With DFT-PBEsol, we obtain for Re solute substituting for Ta at the screw dislocation with Burgers vector 1/2⟨111⟩ in Ta in Im-3m, cubic (dislocation with b = 1/2⟨111⟩ lying along ⟨111⟩, defect–image distance 8.5 Å along the line) a nearest-neighbor distance of Re in the bulk of 2.78 Å and a net charge on the rhenium atom from Löwdin population analysis, in the bulk of 0.18 e.
With DFT-PBEsol, we obtain for substitutional Re (Ir site) at the 1/2⟨110⟩ dislocation of edge character in Ir in Fm-3m, cubic (dislocation with b = 1/2⟨110⟩ lying along ⟨112⟩ in the (111) slip plane, defect–image distance 9.4 Å along the line) a nearest-neighbor distance of Re in the bulk of 2.69 Å and a net charge on the rhenium atom from Löwdin population analysis, in the bulk of 0.18 e.